According to r2SCAN, Al2SrS4 in I4/m has a computed bandgap of 4.16 eV. According to PBE, BiZrLa in P4/nmm has a computed bandgap of 0.00 eV. At the r2SCAN+rVV10 level, In2Sm15Tl15Se32 in R-3m (no spin) (remark: 4f levels left out) shows a computed bandgap of 0.25 eV. At the r2SCAN level, Th2Sb2N in P-3m1 shows a computed bandgap of 0.00 eV. According to r2SCAN+rVV10, CsIr2B2 in I4/mmm has a computed bandgap of 0.00 eV. At the DD-r2SCANH level, TiK2F6 in P-3m1 shows a computed bandgap of 10.65 eV. At the r2SCAN level, Ru6SiP2 in P-62m shows a computed bandgap of 0.00 eV. According to r2SCAN, Co2TiSi in Fm-3m has a computed bandgap of 0.00 eV. At the r2SCAN+rVV10 level, Zn2CaAs2 in P-3m1 shows a computed bandgap of 0.88 eV. According to HSE06, Li5TeI3 in P-3m1 has a computed bandgap of 3.35 eV. According to r2SCAN, Cu2K2GeS4 in P2/c has a computed bandgap of 1.70 eV. Measurements on Cu2K2GeS4 (monoclinic) find a band gap of 2.3 eV (single crystal). According to r2SCAN+rVV10, RhNb in Pmma has a computed bandgap of 0.00 eV. Experiment gives RhNb (Pmma) a band gap of 0 eV (B19, a metal, no gap).